Simulation summary

At the mBEEF level, MoTaO₄ (space group I4₁md, tetragonal) (remark: doubtful: it includes the strain energy of another functional's geometry) shows a formation energy of -2.42 eV per atom.